DFT results

1. monoclinic ordered Sn$_{0.5}$Si$_{0.5}$SSe [C2, no. 5]: PET-OMat-S (machine-learned potential) softest optical mode frequency at q = 0 (negative if unstable) 47.94 cm-1, κ$_{l}$,avg (300 K) 2.601 W/m·K, average lattice thermal conductivity of the isotopically pure crystal at 300 K 2.643 W/m·K
2. monoclinic TaPt$_{2}$Se$_{4}$Te$_{2}$ [C2/m, no. 12]: optPBE-vdW cell volume per atom 25.8 Å^3/atom